{"formula": "Br-substituted, initially bare wurtzite ZnO(10-10) (1.5 O nm⁻² removed, 2 Br added per O removed)", "case": "1.34 nm² supercell", "xc": "r2SCAN+rVV10", "E_vac(modified) − E_vac(unmodified), each relative to the potential deep in the slab [eV]": 0.47}
{"formula": "hydroxylated (101) surface of α-cristobalite SiO2, 4.9 OH nm⁻², all single silanols", "case": "reaction O-Hf(C5H5)(NMe2)2* → O-HfH(C5H5)(NMe2)* + MeN=CH2 (β-hydride elimination; following O-H* + HfCp(NMe2)3 → O-Hf(C5H5)(NMe2)2* + HNMe2; the grafted Hf is bonded to one O of the surface), 1.63 nm² supercell", "xc": "transition-state theory on r2SCAN+rVV10", "remark": "not checked against measurements; a lower path may exist; the products lie above the transition state", "log k (base 10, s⁻¹), 100 °C": -14.2, "log k (base 10, s⁻¹), 200 °C": -8.4, "log k (base 10, s⁻¹), 300 °C": -4.7, "log k (base 10, s⁻¹), 400 °C": -2.1}
{"formula": "Mo", "sg": "Im-3m", "case": "(110)[1-10] shear loading, all other σ_ij = 0", "xc": "r2SCAN meta-GGA", "remark": "this method missed its lab check", "ideal shear strength τ_max (first peak of true stress vs. strain) [GPa]": 19.3, "ratio of ideal shear strength to shear modulus": 0.119}
{"formula": "amorphous In-Ga oxide (In:Ga = 3:1)", "case": "In atom (bonded to 6 O; 2.93 Å from the defect) at interstitial H (charge -1; as a hydroxyl; nearest metals In at 2.7 Å, In at 2.7 Å, In at 2.7 Å, In at 2.8 Å and In at 2.9 Å)", "xc": "LAK on r2SCAN geometries", "remark": "such values missed their lab check, which had only other elements; a learned potential made the glass; it may ionize in a larger cell; metals trap two of the electrons, and in HSE06 such forms are almost never as stable as charge +1", "C_Q(¹¹⁵In) [MHz]": -203}
{"formula": "InGaZnO4", "sg": "P2/m", "case": "N on O's site next to Si on Ga's site, Ga and Zn ordered in rows, charge +1, spin 1/2, on the O site with 2 Ga and 2 Zn at a mean 2.03 Å, about C1 symmetry, nucleus: Zn with 4 O at 1.94 to 1.98 Å, 2.59 Å from the atom with the most spin", "xc": "r2SCAN on HSE06 geometries", "remark": "the isotropic part lacks core polarization", "a_iso(⁶⁷Zn) [MHz]": -15.8, "⁶⁷Zn dipolar hyperfine coupling T (A∥ = a_iso + 2T) [MHz]": 1.97}
{"formula": "Hf0.5Zr0.5O2 in the polar orthorhombic Pca2_1 structure with Y replacing 6.25% and Ga replacing 6.25% of the cations, charge-balanced by vacancies on 3.12% of the O sites", "case": "σ = 0, Hf14Zr14Y2Ga2O62 SQS (one configuration), lowest path found for P reversal of 32 f.u., no constraint on the path", "xc": "HSE06 on r2SCAN+rVV10 geometries", "calculated band gap E_g (at the transition state) [eV]": 5.24}
{"formula": "product-side complex on the gas-phase ligand-exchange pathway from InF3 + Al(CH3)3 to In(CH3)F2 + Al(CH3)2F", "case": "singlet spin state", "xc": "ωB97X-D3(BJ)", "entropy relative to the separated reactants at 298 K and 1 bar [J/(mol K)]": -161.2, "F–Al distance for the extra bond between the two reactants [Å]": 1.82, "Mayer bond order of the extra fluorine–aluminum bond connecting the two reactant fragments": 0.63, "Hirshfeld group charge Q of the atoms originating from the first reactant [e]": -0.06}
{"formula": "ordered Hf0.5Zr0.5O2", "sg": "P2_1", "case": "S-for-O substitution (SO), ordered alloy, Wyckoff position 2a, neighbors: 2 Zr + 1 Hf + 1 O, mean distance 2.21 Å", "xc": "HSE06 hybrid DFT", "remark": "a further charge may be stable; a charge may not be stable", "most positive thermodynamically stable charge state [e]": 4, "lowest stable defect charge state [e]": -2}
{"formula": "H-terminated Si(100)-(2×1), one H per dimer atom", "case": "etch step (*O)(*Si)(*SiH)SiH + HCl(g) → (*O)(*Si)SiHCl + *SiH2 (HCl breaking the Si-Si dimer bond; O inserted in one of its back bonds), 1.18 nm² supercell", "xc": "ωB97M-V//r2SCAN+rVV10", "remark": "not checked against measurements", "initial-state adsorption energy E_ads (negative values indicate binding) [eV]": -0.29, "E(product) − E(separated reactants) [eV]": -1.38}
{"formula": "O vacancy close to the GaN(0001)/Al2O3 interface", "case": "3.8 Å into amorphous Al2O3 from interface 2 (N face, (000-1), of GaN), site bonded to 4 Al", "xc": "HISS", "remark": "one site in one model; a metastable level in HSE06; the glass itself may hold the carrier; the same calculation in HSE06 missed its lab check", "E_t − E_v (+1/0), GaN [eV]": 3.76}
{"formula": "pair of neutral Co and Cs atoms in vacuum", "case": "lowest state found, E(AB) − E(A) − E(B)", "xc": "scalar-relativistic Hartree-Fock", "remark": "not checked against measurements", "interatomic potential at 0.3 Å [eV]": 9064.2, "interatomic potential at 0.35 Å [eV]": 6100.0, "interatomic potential at 0.4 Å [eV]": 4283.9, "interatomic potential at 0.45 Å [eV]": 3047.6, "interatomic potential at 0.5 Å [eV]": 2172.9, "interatomic potential at 0.6 Å [eV]": 1180.8}
{"formula": "gas-phase dissociative ionization e⁻ + CoMe → Co⁺ + CH3 + 2 e⁻", "xc": "ωB97M-V//ωB97X-D3(BJ)", "remark": "not checked against measurements; the double hybrid and the other functionals disagree", "thermodynamic threshold energy at 0 K [eV]": 9.86}
{"formula": "SiH3OC(CH3)(CHC(CH3)(O))/Co(0001)", "xc": "rev-vdW-DF2", "remark": "a lower, chelated state may have been missed; some starts fell apart, so it may be short-lived", "change in zero-point energy upon adsorption [eV]": -0.05, "net charge of the adsorbed species by Bader analysis [e]": -0.18, "adsorbate-induced work function change, one adsorbate per 0.85 nm² [eV]": -1.49, "highest unscaled harmonic adsorbate frequency ω_max [cm-1]": 3058}
{"formula": "CO⁺ + CoF + 2e⁻ fragmentation channel of gas-phase CoF(CO) under electron impact", "xc": "CCSD(T)//ωB97X-D3(BJ)", "remark": "not checked against measurements; a ground state's spin is unsure", "thermodynamic threshold energy at 0 K [eV]": 16.07}
{"formula": "non-crystalline HfO2 with 6.7 surface OH groups per square nanometer", "case": "reaction O-H* + BuCHCH2 → O-(BuCHCH2·H)* (BuCHCH2 = 1-hexene), surface cell area 1.19 nm²", "xc": "rev-vdW-DF2//r2SCAN+rVV10", "remark": "not checked against measurements; includes a surface proton's move; one patch of a glass that a learned potential made", "ΔE_r for forming the adsorbed products from the non-interacting reactants, with the surface annealed [eV]": -0.61}
{"formula": "RhCl(CO)2/Rh(211) adsorption system", "xc": "rev-vdW-DF2", "remark": "some starts fell apart, so it may be short-lived", "change in zero-point energy upon adsorption [eV]": -0.04, "net charge of the adsorbed species by Bader analysis [e]": -0.57, "adsorbate-induced work function change, one adsorbate per 1.07 nm² [eV]": 0.53, "highest unscaled harmonic adsorbate frequency ω_max [cm-1]": 1831}
{"formula": "D022 Pd3Ta", "xc": "PBEsol + Boltzmann transport", "remark": "the same calculation in r2SCAN missed its lab check", "electron-phonon resistivity at 373 K along [100] [micro-ohm cm]": 11.2, "electron-phonon resistivity at 373 K along [001] [micro-ohm cm]": 15.0, "directionally averaged electron-phonon resistivity at 373 K [micro-ohm cm]": 12.3}
{"formula": "NTa2", "sg": "P-3m1", "case": "randomly distributed Ta vacancies, mean over directions with stationary atoms, defect-to-lattice-site ratio 12.1:100, or 18% of the tantalum positions", "xc": "r2SCAN + Kubo-Greenwood on PBEsol geometries", "remark": "not checked against measurements", "ρ_0 [micro-ohm cm]": 232, "ratio of residual resistivity ρ_0 to defect content [μΩ cm per % of sites]": 19}
{"formula": "surface reaction SiCl2N(C(CH3)(NCH3))(CH3)(ads) → Me-amd(ads) + SiCl2(ads) on IrSi(011) (Si termination, b < a < c)", "case": "Me-amd: N,N'-dimethylacetamidinate", "xc": "rev-vdW-DF2", "remark": "not checked against measurements", "surface reaction energy ΔE, each adsorbate in its own cell [eV]": -0.22}
{"formula": "Mg-doped wurtzite BeO with Mg on 25% of cation sites", "case": "single-domain, fully relaxed Be36Mg12O48 supercell, one special quasi-random structure", "xc": "HSE06 hybrid DFT", "remark": "not checked against measurements", "C11 [GPa]": 333, "C12 [GPa]": 127, "C13 [GPa]": 118, "C33 [GPa]": 315, "C44 [GPa]": 107}
{"formula": "C2 adsorbed on Ni/Si-terminated NiSi(010) (axes b < a < c)", "xc": "RPBE//rev-vdW-DF2", "remark": "the same calculation in rev-vdW-DF2 missed its lab check; the surface itself rearranges", "ΔE_f [CH4(g)/H2(g) reference] [eV]": 4.22}
{"formula": "the gas-phase reaction Sn(OMe)4 → Sn(OMe)3 + OMe", "xc": "ωB97M-V//PBE0-D3(BJ)", "remark": "not checked against measurements", "bond-breaking enthalpy at 298 K [kJ mol⁻¹]": 297.2, "ΔG (298 K, 1 bar) [kJ mol⁻¹]": 246, "ΔG (500 K, 1 bar) [kJ mol⁻¹]": 208, "ΔG (700 K, 1 bar) [kJ mol⁻¹]": 171}
{"formula": "clean C54-TiSi2(001)", "case": "butylphosphonic acid adsorbed, surface cell area 1.57 nm²", "xc": "r2SCAN+rVV10", "remark": "the slab has a lower form", "change in the cell's dipole moment on adsorption (positive if its positive end points outward) [e Å]": 0.48, "change in work function upon adsorption [eV]": -0.57, "ZPE correction to E_ads [eV]": 0.03, "entropy change upon adsorption within the harmonic approximation, T = 250 °C, p = 1 bar [J/(mol K)]": -233}
{"formula": "Dy2O3", "sg": "Ia-3", "case": "interstitial C", "xc": "HSE06 hybrid DFT", "remark": "a lower state may be missing; the host's gap may be too narrow; this method missed its lab check; 4f levels left out", "transition level ε(4+/2+) measured from the VBM [eV]": 2.42, "transition level ε(4+/2+) measured down from the CBM [eV]": 3.05, "transition level ε(2+/+) measured from the VBM [eV]": 3.11, "transition level ε(2+/+) measured down from the CBM [eV]": 2.37, "transition level ε(+/-) measured from the VBM [eV]": 3.58, "transition level ε(+/-) measured down from the CBM [eV]": 1.89}